DFT results

Task: estimate the DFT-r2SCAN result for neutral O at an interstitial site in AlB2-type TiB₂ in P6/mmm (24-atom supercell, B-rich conditions).
Answer: formation energy 2.64 eV

Task: estimate the MACE-MPA-0+D3(BJ) (machine-learned potential) result for neutral H at an interstitial site in Sn₃SSe₅ in P31m (27-atom cell, μ_i = μ_i(pure element)).
Answer: formation energy -0.01 eV

Task: estimate the r2SCAN+D3(BJ) result for a neutral vacancy on the Se sublattice in Mo₂SeTe₃ in P2₁/m (24-atom cell, μ_i = μ_i(pure element)).
Answer: formation energy 3.57 eV

Task: estimate the MACE-MPA-0 (machine-learned potential) result for a neutral vacancy on the Ga sublattice (site 1 of 5) in Ga₅AlSb₆ in P3m1 (36-atom cell, μ_i = μ_i(pure element)).
Answer: formation energy 1.46 eV

Task: estimate the r2SCAN+D4 result for a neutral vacancy on the S sublattice in Hg₂SO₄ in P2/c (28-atom cell, μ_i = μ_i(pure element)) (remark: doubtful: it includes the strain energy of another functional's geometry).
Answer: formation energy 9.09 eV

Task: estimate the DFT-PBEsol result for a neutral C vacancy (site 8 of 8) in SnSi7C8 in Cm (32-atom cell, from the pure elements).
Answer: formation energy 2.32 eV

Task: estimate the BLYP+D3 result for neutral In on the Te site (next to 3 In) in In₃GaTe₂Se₂ in P3m1 (32-atom cell, μ_i = μ_i(pure element)) (remark: doubtful: it includes the strain energy of another functional's geometry).
Answer: formation energy 1.28 eV

Task: estimate the PBE+D3(BJ) result for a neutral Na interstitial in ferroelectric NaNO₂ (32-atom cell, μ_i = μ_i(pure element)) (remark: doubtful: it includes the strain energy of another functional's geometry).
Answer: formation energy 0.00 eV